[SG4] In2AlNAs2 (P3m1), (11-20) surface, 3.9 Å film: theoretical band gap = 1.6 eV
[HSE] trigonal TaMo3Se7Te (P3m1, no. 156), neutral O interstitial defect (O_i), supercell size: 36 atoms (remark: doubtful: the cells may differ in a second way, such as a distortion that only some of them made, so their differences needn't come from the stated change): density of states within about 0.4 eV of the Fermi level = 0.205 states/eV per atom
[LDA] CaH2PbO2Br2 (Cm), (010) surface, 7.8 Å film (remark: doubtful: it includes the strain energy of another functional's geometry): surface energy = 0.5 J/m²
[HSE] Ca2Pt3Sn (R-3m): density of states within about 0.4 eV of the Fermi level = 0.341 states/eV per atom